- Np2Rh2In (P4/mbm): r2SCAN meta-GGA electronic DOS in a window of about ±0.2 eV centered on the Fermi energy 0.982 states/eV per atom, electron spin polarization in an energy window around E_F 44.49 %, largest local magnetic moment (spin contribution) 3.569 μ_B
- ZrIr2Si2 (I4/mmm, no. 139): GGA-PBEsol electronic DOS in a window of about ±0.2 eV centered on the Fermi energy 0.346 states/eV per atom, Hill shear modulus 111.3 GPa, Hill-averaged Young's modulus 287.2 GPa, elastic stiffness coefficient c11 376.4 GPa, elastic stiffness coefficient c12 165.2 GPa, elastic stiffness coefficient c13 141.7 GPa
- TiVAl (I4mm, no. 107), on the lattice of CoVAl: GGA-PBEsol electronic DOS in a window of about ±0.2 eV centered on the Fermi energy 1.341 states/eV per atom, mean Fermi speed 1.898 10⁵ m/s, electron spin polarization in an energy window around E_F 10.67 %, largest local magnetic moment (spin contribution) 0.153 μ_B
- VMo5Si2 (P-4m2, no. 115), on the lattice of VMo5Ge2: r2SCAN meta-GGA electronic DOS in a window of about ±0.2 eV centered on the Fermi energy 0.487 states/eV per atom